Calculated properties

We ran PET-OMat-S (machine-learned potential) on NbVSr2O6 (space group P4/mmm, tetragonal) and found that its lowest optical phonon at the zone centre (negative if imaginary) is -97.28 cm⁻¹. When Ta2NaCsO6 (space group P4/mmm, tetragonal) is calculated with SevenNet-l3i5+D3(BJ) (machine-learned potential), the lowest optical phonon at the zone centre (negative if imaginary) is -107.6 cm⁻¹. We ran PET-OMat-S (machine-learned potential) on Nb2CoGaS2 (space group Pm) and found that its lowest optical phonon at the zone centre (negative if imaginary) is 111.0 cm⁻¹. When aluminum arsenide (AlAs) (space group P6_3mc, hexagonal) (lattice fixed to that of AlP) is calculated with DFT-PBEsol, the lowest optical phonon at the zone centre (negative if imaginary) is 46.60 cm⁻¹. When Mg4MnS5 (space group P3m1, trigonal) is calculated with SevenNet-l3i5 (machine-learned potential), the lowest optical phonon at the zone centre (negative if imaginary) is 26.68 cm⁻¹. When Ca3CSe (space group Pm-3m, cubic) is calculated with DFT (LDA), the lowest optical phonon at the zone centre (negative if imaginary) is -33.12 cm⁻¹. We ran PET-OMat-S (machine-learned potential) on Sn3SSe2 (space group Immm, orthorhombic) and found that its lowest optical phonon at the zone centre (negative if imaginary) is -74.21 cm⁻¹. We ran PET-OMat-S (machine-learned potential) on Co6FeMn (space group Fm-3m, cubic) and found that its lowest optical phonon at the zone centre (negative if imaginary) is 107.3 cm⁻¹. We ran PET-OMat-S (machine-learned potential) on LuLaCrGa6 (space group F-43m) and found that its lowest optical phonon at the zone centre (negative if imaginary) is 58.16 cm⁻¹. When ZnGeN2 (space group P3m1) is calculated with PET-OMAD-S (machine-learned potential), the lowest optical phonon at the zone centre (negative if imaginary) is 120.3 cm⁻¹. When AlInO3 (space group P6_3/mmc, hexagonal) (under an applied pressure of 3 GPa) is calculated with DFT-PBEsol, the lowest optical phonon at the zone centre (negative if imaginary) is 91.98 cm⁻¹, the mean electronic relative permittivity is 3.917, the long-wavelength refractive index (mean over directions) is 1.979 and the birefringence (extraordinary less ordinary index) is -0.053. When PbAuYMg (space group F-43m, cubic) (biaxial ε_∥ = -1%, (001) plane) is calculated with DFT-PBE, the lowest optical phonon at the zone centre (negative if imaginary) is 49.79 cm⁻¹.